Calculated properties

single N-for-O substitution in an amorphous oxide with cation composition In:Ga:Zn = 1:1:2, Fermi level at the conduction band minimum, against ½N2 and ½O2
functional: hybrid DFT (HSE06)
remark: a learned potential made the glass; not checked against measurements, and a related check on crystals missed
formation energy spread (1σ) over sites at charge +1: 0.52 eV
formation energy spread (1σ) over sites at charge -1: 0.28 eV

a-In-Ga-Zn-O (In:Ga:Zn = 2:1:3) containing an O_i defect, Fermi level at the conduction band minimum, against ½O2
functional: hybrid DFT (HSE06)
remark: a learned potential made the glass; not checked against measurements, and a related check on crystals missed
formation energy spread (1σ) over sites at charge 0: 0.25 eV
formation energy spread (1σ) over sites at charge -2: 0.44 eV

an O vacancy in amorphous In-Zn oxide (In:Zn = 1:1), Fermi level at the conduction band minimum, against ½O2
functional: HISS
remark: a learned potential made the glass; not checked against measurements; some of its traps are shallow in r2SCAN, and may ionise in a larger cell
formation energy spread (1σ) over sites at charge 0: 0.43 eV

V_O+2H complex in a-InGaZnO4, Fermi level at the conduction band minimum, against ½O2 and ½H2
functional: DD-PBE0
remark: a learned potential made the glass; not checked against measurements; some of its traps are shallow in r2SCAN, and may ionise in a larger cell
formation energy spread (1σ) over sites at charge 0: 0.47 eV

single Cl-for-O substitution in an amorphous oxide with cation composition In:Ga:Zn = 5:1:3, Fermi level at the conduction band minimum, against ½Cl2 and ½O2
functional: HSE06 (relaxed in HSE06)
remark: a learned potential made the glass; not checked against measurements; some sites trap no further electrons
formation energy spread (1σ) over sites at charge +1: 0.81 eV

single N-for-O substitution in an amorphous oxide with cation composition In:Ga:Zn = 1:3:2, Fermi level at the conduction band minimum, against ½N2 and ½O2
functional: hybrid DFT (HSE06)
remark: a learned potential made the glass; not checked against measurements, and a related check on crystals missed; a single hole may be bound too weakly
formation energy spread (1σ) over sites at charge 0: 0.23 eV

single N-for-O substitution in an amorphous oxide with cation composition In:Ga:Zn = 10:1:1, Fermi level at the conduction band minimum, against ½N2 and ½O2
functional: DFT (r2SCAN)
remark: a learned potential made the glass; not checked against measurements, and a related check on crystals missed; a single hole may be bound too weakly
formation energy spread (1σ) over sites at charge 0: 0.21 eV

O vacancy that has trapped two H in amorphous Ga–Zn oxide of composition Ga:Zn = 1:1, Fermi level at the conduction band minimum, against ½O2 and ½H2
functional: HSE06 (relaxed in HSE06)
remark: a learned potential made the glass; not checked against measurements
formation energy spread (1σ) over sites at charge +2: 0.55 eV
formation energy spread (1σ) over sites at charge 0: 0.38 eV

oxygen vacancy in amorphous indium–gallium–zinc oxide (In:Ga:Zn atomic ratio 4:1:1), Fermi level at the conduction band minimum, against ½O2
functional: DD-PBE0
remark: a learned potential made the glass; not checked against measurements; some of its traps are shallow in r2SCAN, and may ionise in a larger cell
formation energy spread (1σ) over sites at charge 0: 0.28 eV

interstitial O in amorphous In-Ga-Zn oxide (In:Ga:Zn = 2:1:2), Fermi level at the conduction band minimum, against ½O2
functional: hybrid DFT (HSE06)
remark: a learned potential made the glass; not checked against measurements, and a related check on crystals missed
formation energy spread (1σ) over sites at charge 0: 0.20 eV
formation energy spread (1σ) over sites at charge -2: 0.34 eV

an O vacancy in amorphous In-Ga-Zn oxide (In:Ga:Zn = 3:2:1), Fermi level at the conduction band minimum, against ½O2
functional: hybrid DFT (HSE06)
remark: a learned potential made the glass; not checked against measurements; some of its traps are shallow in r2SCAN, and may ionise in a larger cell
formation energy spread (1σ) over sites at charge 0: 0.39 eV

nitrogen substituting for oxygen in amorphous indium zinc oxide with In:Zn = 1:3, Fermi level at the conduction band minimum, against ½N2 and ½O2
functional: HSE06 (relaxed in HSE06)
remark: a learned potential made the glass; not checked against measurements, and a related check on crystals missed
formation energy spread (1σ) over sites at charge +1: 0.53 eV
formation energy spread (1σ) over sites at charge 0: 0.17 eV
formation energy spread (1σ) over sites at charge -1: 0.24 eV

fluorine substituting for oxygen in amorphous indium gallium oxide with In:Ga = 2:1, Fermi level at the conduction band minimum, against ½F2 and ½O2
functional: DD-PBE0
remark: a learned potential made the glass; not checked against measurements
formation energy spread (1σ) over sites at charge +1: 0.38 eV

hydrogen-occupied oxygen vacancy (one H) in a-In-Ga-Zn-O, metal atomic ratio In:Ga:Zn = 2:1:1, Fermi level at the conduction band minimum, against ½O2 and ½H2
functional: DFT (r2SCAN)
remark: a learned potential made the glass; not checked against measurements; some of its traps are shallow in r2SCAN, and may ionise in a larger cell
formation energy spread (1σ) over sites at charge -1: 0.49 eV

chlorine substituting for oxygen in amorphous indium zinc oxide with In:Zn = 2:1, Fermi level at the conduction band minimum, against ½Cl2 and ½O2
functional: hybrid DFT (HSE06)
remark: a learned potential made the glass; not checked against measurements; some sites trap no further electrons
formation energy spread (1σ) over sites at charge +1: 0.34 eV

interstitial Cl in amorphous In-Ga-Zn oxide (In:Ga:Zn = 5:1:6), Fermi level at the conduction band minimum, against ½Cl2
functional: HSE06 (relaxed in HSE06)
remark: a learned potential made the glass; not checked against measurements
formation energy spread (1σ) over sites at charge -1: 0.38 eV

fluorine substituting for oxygen in amorphous indium zinc oxide with In:Zn = 1:5, Fermi level at the conduction band minimum, against ½F2 and ½O2
functional: HSE06 (relaxed in HSE06)
remark: a learned potential made the glass; not checked against measurements
formation energy spread (1σ) over sites at charge +1: 0.34 eV

Cl on O's site in amorphous In-Ga-Zn oxide (In:Ga:Zn = 4:2:3), Fermi level at the conduction band minimum, against ½Cl2 and ½O2
functional: HSE06 (relaxed in HSE06)
remark: a learned potential made the glass; not checked against measurements
formation energy spread (1σ) over sites at charge +1: 0.60 eV

V_O+2H complex in a-In2O3, Fermi level at the conduction band minimum, against ½O2 and ½H2
functional: HISS
remark: a learned potential made the glass; not checked against measurements
formation energy spread (1σ) over sites at charge +2: 0.37 eV
formation energy spread (1σ) over sites at charge 0: 0.67 eV

H at an O vacancy site in amorphous In Ga oxide with In and Ga in the atomic ratio 1:5, Fermi level at the conduction band minimum, against ½O2 and ½H2
functional: HSE06 (relaxed in HSE06)
remark: a learned potential made the glass; not checked against measurements; some of its traps are shallow in r2SCAN, and may ionise in a larger cell
formation energy spread (1σ) over sites at charge -1: 0.38 eV

single F-for-O substitution in an amorphous oxide with cation composition In:Ga:Zn = 2:3:1, Fermi level at the conduction band minimum, against ½F2 and ½O2
functional: hybrid DFT (HSE06)
remark: a learned potential made the glass; not checked against measurements
formation energy spread (1σ) over sites at charge +1: 0.47 eV

chlorine substituting for oxygen in amorphous indium zinc oxide with In:Zn = 1:2, Fermi level at the conduction band minimum, against ½Cl2 and ½O2
functional: HSE06 (relaxed in HSE06)
remark: a learned potential made the glass; not checked against measurements; some of its traps are shallow in r2SCAN, and may ionise in a larger cell
formation energy spread (1σ) over sites at charge -1: 0.93 eV

an O vacancy holding one H in amorphous In-Ga-Zn oxide (In:Ga:Zn = 1:4:1), Fermi level at the conduction band minimum, against ½O2 and ½H2
functional: HSE06 (relaxed in HSE06)
remark: a learned potential made the glass; not checked against measurements
formation energy spread (1σ) over sites at charge +1: 0.35 eV

an O vacancy in amorphous In-Ga oxide (In:Ga = 3:1), Fermi level at the conduction band minimum, against ½O2
functional: HSE06 (relaxed in HSE06)
remark: a learned potential made the glass; not checked against measurements
formation energy spread (1σ) over sites at charge +2: 0.57 eV

nitrogen substituting for oxygen in amorphous gallium zinc oxide with Ga:Zn = 1:5, Fermi level at the conduction band minimum, against ½N2 and ½O2
functional: HISS
remark: a learned potential made the glass; not checked against measurements, and a related check on crystals missed
formation energy spread (1σ) over sites at charge +1: 0.64 eV
formation energy spread (1σ) over sites at charge -1: 0.33 eV

interstitial oxygen in amorphous indium gallium oxide (In:Ga = 1:1), Fermi level at the conduction band minimum, against ½O2
functional: DD-PBE0
remark: a learned potential made the glass; not checked against measurements, and a related check on crystals missed
formation energy spread (1σ) over sites at charge 0: 0.16 eV
formation energy spread (1σ) over sites at charge -2: 0.33 eV

single F-for-O substitution in an amorphous oxide with cation composition In:Ga:Zn = 1:2:1, Fermi level at the conduction band minimum, against ½F2 and ½O2
functional: HSE06 (relaxed in HSE06)
remark: a learned potential made the glass; not checked against measurements; some of its traps are shallow in r2SCAN, and may ionise in a larger cell
formation energy spread (1σ) over sites at charge -1: 0.34 eV

V_O in a-Ga2O3, Fermi level at the conduction band minimum, against ½O2
functional: hybrid DFT (HSE06)
remark: a learned potential made the glass; not checked against measurements
formation energy spread (1σ) over sites at charge +2: 0.74 eV
formation energy spread (1σ) over sites at charge 0: 0.36 eV

vacant O site in amorphous In–Ga oxide (In:Ga = 1:2), Fermi level at the conduction band minimum, against ½O2
functional: HSE06 (relaxed in HSE06)
remark: a learned potential made the glass; not checked against measurements
formation energy spread (1σ) over sites at charge +2: 0.81 eV

oxygen vacancy in amorphous indium–gallium–zinc oxide (In:Ga:Zn atomic ratio 1:1:4), Fermi level at the conduction band minimum, against ½O2
functional: HSE06 (relaxed in HSE06)
remark: a learned potential made the glass; not checked against measurements
formation energy spread (1σ) over sites at charge +2: 0.64 eV